DFT results

We ran vdW-DF-cx on the (010) surface of FeNiB in Ima2 (10.0 Å film) and found that its magnetic moment is 0.80 μB per atom.
We ran MACE-MPA-0 (machine-learned potential) on Y4Sc2AlInN8 in P1, triclinic and found that its volume is 13.3 Å³ per atom.
When the (110) surface plane of MnAuZn2 in P4/mmm, tetragonal (7.8 Å thick) is calculated with LDA (remark: doubtful: it includes the strain energy of another functional's geometry), the surface energy is 2.04 J/m².
We ran PBEsol on Hf4Tl2Sn in Cmmm and found that its formation energy is -0.02 eV per atom.